First-principles data

trigonal ordered GaP0.5As0.5(11-20) surface [No. 156], 3.9 Å thick film by PBE0@PBE → ionization energy 6.44 eV
RbBe2BO3F2 [R32], neutral B vacancy, 36-atom cell by PW91 → total spin moment per cell 3 μ_B, highest spin moment of any atom 0.514 μ_B
rhombohedral ordered ScAl2.5In0.5O6 [No. 146] by DFT-PBEsol → density ρ 4.575 g/cc, avg. NN distance rNN 1.907 Å, unit cell dimension a 5.017 Å, c 26.56 Å, mean In–neighbor distance (6 nearest neighbors) 2.158 Å, mean Al–neighbor distance (6 nearest neighbors) 1.938 Å
MoS2, I substituting for S in a sheet, 12.5% I by SCAN (remark: doubtful) → work function 4.73 eV
cubic ordered LiZn0.75Cd0.25As [No. 215] by PBE+D3(BJ)+U → cell volume per atom 17.3 Å³/atom
rhombohedral ordered In0.5GaAl0.5O3 [No. 146] by DFT-PBEsol → computed bandgap energy 2.62 eV
SiO2 [P21] by DFT-PBEsol → unit cell dimension a 4.986 Å, b 8.324 Å, c 5.070 Å, density ρ 2.177 g/cc, avg. NN distance rNN 1.615 Å, β (conventional cell) 119.4 deg [expt.: SiO2 (amorphous, fused quartz glass): density 2.2 g/cm³ (293 K)]
tetragonal Co1 Fe2 Ni1(100) surface [No. 139], 3.6 Å thick film by DFT-PBE → surface energy σ 2.34 J/m^2